Simulation summary

DFT-PBE run on zinc blende InSb (No. 216), (110) surface, 11.7 Å film finished: surface energy σ = 0.36 J/m^2
PBE+D3(BJ) run on AgCaP (No. 189), (10-10) surface, 12.0 Å film (remark: doubtful: it includes the strain energy of another functional's geometry) finished: surface energy σ = 1.41 J/m^2
EAM (force field) run on CuPtCo2 (No. 47), (110) surface, 6.3 Å film finished: surface energy σ = 2.22 J/m^2
r2SCAN+SOC run on LaAgAl3 (I4mm), (100) surface, 8.7 Å film (remark: doubtful: it includes the strain energy of another functional's geometry) finished: surface energy σ = 1.23 J/m^2
DFT (LDA) run on AlNaAsI (No. 69), (110) surface, 5.9 Å film (remark: doubtful: it includes the strain energy of another functional's geometry) finished: surface energy σ = 0.32 J/m^2
MACE-MPA-0 (machine-learned potential) run on beta-NaFeO2-type ZnGeN2, (010) surface, 6.4 Å film finished: surface energy σ = 1.56 J/m^2
DFT (LDA) run on zinc blende InP (No. 216), (110) surface, 8.3 Å film (remark: doubtful: it includes the strain energy of another functional's geometry) finished: surface energy σ = 0.78 J/m^2; vs experimental value: surface energy 0.86 J/m² ((110) face, fracture surface energy)
PET-OMat-S (machine-learned potential) run on D03 AlFe3, (110) surface, 6.1 Å film finished: surface energy σ = 2.14 J/m^2
SevenNet-l3i5 (machine-learned potential) run on ordered Hf0.5Zr0.5O2 (No. 4), (100) surface, 10.1 Å film finished: surface energy σ = 1.60 J/m^2
PBE+rVV10L run on NiLiSSe (No. 156), (11-20) surface, 6.9 Å film (remark: doubtful: it includes the strain energy of another functional's geometry) finished: surface energy σ = 0.70 J/m^2
SevenNet-0 (machine-learned potential) run on dreyerite (VBiO4), (110) surface, 7.8 Å film finished: surface energy σ = 0.51 J/m^2
DFT-PBE run on Zr3Hf2C2N3 (No. 71), (010) surface, 9.1 Å film (remark: doubtful: it includes the strain energy of another functional's geometry) finished: surface energy σ = 1.52 J/m^2
PBE+D3 run on SnO2 (I4/m), (100) surface, 5.4 Å film (remark: doubtful: it includes the strain energy of another functional's geometry) finished: surface energy σ = 0.93 J/m^2
MACE-MPA-0 (machine-learned potential) run on MoGeSi (No. 107), (110) surface, 11.5 Å film finished: surface energy σ = 1.53 J/m^2
SevenNet-l3i5 (machine-learned potential) run on NiAs-type ZrTe (No. 194), (11-20) surface, 7.5 Å film finished: surface energy σ = 0.81 J/m^2
PW91 run on wurtzite InN, (11-20) surface, 3.5 Å film (remark: doubtful: it includes the strain energy of another functional's geometry) finished: surface energy σ = 1.21 J/m^2